DFT results

Crystal; Space group; System; Theory; Remark; Result
CsMnSb; P4/nmm; -; r²SCAN+rVV10 and PBEsol+U; -; "electronic dielectric constant 8.61; ionic dielectric constant 2.95; index of refraction 2.93; birefringence δ 0.557; below-bandgap Fresnel reflectance 0.242; αe 17.0 Å³ per formula unit"
SnY₂Se₄; No. 12; -; r²SCAN+rVV10; without LO-TO splitting; highest Γ-point phonon frequency 210 1/cm
TeO2; P-1; electrons; r²SCAN + SOC; -; "Seebeck coefficient S at T = 300 K and doping concentration 1e+18 cm⁻³ -544 μV/K; Seebeck coefficient S at T = 300 K and doping concentration 1e+19 cm⁻³ -349 μV/K; Seebeck coefficient S at T = 300 K and doping concentration 1e+20 cm⁻³ -175 μV/K; Seebeck coefficient S at T = 300 K and doping concentration 1e+21 cm⁻³ -74 μV/K"
Al₂GeSe; No. 122; -; r2SCAN meta-GGA; -; "percentage change in lattice constant a for a volume change of 1% 0.34; percent expansion of the c axis for 1% volume expansion 0.31"
MnFeP₂O₈; No. 31; T/K = 600; r²SCAN+U; -; "Λ_median of heat-carrying phonons 11 nm; median group speed of heat-conducting phonon modes 3.5 km/s; κ-weighted median phonon relaxation time 3.1 ps"
InAgTeSe; No. 24; T/K = 300; r²SCAN+rVV10; -; "lattice thermal conductivity along the a axis within a single 100 nm grain 0.56 W/m-K; b-axis lattice thermal conductivity of a single 100 nm grain 0.61 W/m-K; c-axis κph within one 100 nm crystallite 0.53 W/m-K"
CrO2F2; P21/c; -; r²SCAN+rVV10; -; "first moment of the normalized chromium partial phonon density of states 405 1/cm; first moment of the normalized oxygen partial phonon density of states 458 1/cm; first moment of the normalized fluorine partial phonon density of states 337 1/cm"
Ca₂YW₂O₁₂As; No. 88; -; r2SCAN meta-GGA; -; "rms displacement of As along c at 298 K 0.071 Å; square root of the mean-square displacement (MSD) of As along an axis normal to c at 298 K 0.066 Å; rms displacement of O along c at 298 K 0.089 Å; square root of the mean-square displacement (MSD) of O along an axis normal to c at 298 K 0.090 Å"
Lu₇GdO₁₂; No. 24; T/K = 300; r2SCAN meta-GGA; -; "third- to second-order force ratio F3/F2 in percent at classical thermal displacements 15; percentage share of four-phonon interactions in the scattering of heat-conducting phonons 2; percentage of lattice thermal conductivity from wave-like tunnelling 6"
ordered Mg₀.₅Zn₀.₅SiAs₂; No. 82; -; r2SCAN meta-GGA; signs depend on the cell's orientation; "linear EO (Pockels) coefficient r63 -2.86 pm/V; linear EO (Pockels) coefficient r41 -2.66 pm/V; linear EO (Pockels) coefficient r13 -0.04 pm/V; linear EO (Pockels) coefficient r51 -0.01 pm/V"
Ga₂ZnSeS₃; No. 1; -; r2SCAN meta-GGA; -; "largest phonon frequency in the Brillouin zone 387 1/cm; frequency of the highest longitudinal optical (LO) mode at the Γ point 387 1/cm; mean phonon frequency 210 1/cm; Debye temp. (from avg. phonon frequency) 403 K; largest gap in the vibrational density of states (VDOS) 29 1/cm; zero-point vibrational energy 39.1 meV per atom"
In₃AsSe₃; No. 31; -; r²SCAN + SOC; The undoped crystal's own electrons and holes change the coefficient by 10 μV/K or more up to 10¹⁸ per cm³ at 600 K and up to 10¹⁹ at 900 K, and the second set's often at heavier doping and lower temperature too. Those values, of which some even have their sign reversed, hang on the gap, and on giving electrons and holes the same relaxation time. r2SCAN usually makes a gap too narrow. HSE06 gives these bands a gap of 1.01 eV; "intrinsic carrier concentration at 300 K 1.8e+14 cm⁻³; intrinsic carrier concentration at 600 K 1.1e+17 cm⁻³; intrinsic carrier concentration at 900 K 1.2e+18 cm⁻³"